Calculated properties

| formula | symmetry | theory | net moment [μB/atom] |
|---|---|---|---|
| Fe3As | P6_3/mmc | mBEEF | 1.89 |
| Fe2Pt3Ni | P4/mmm | r2SCAN | 1.40 |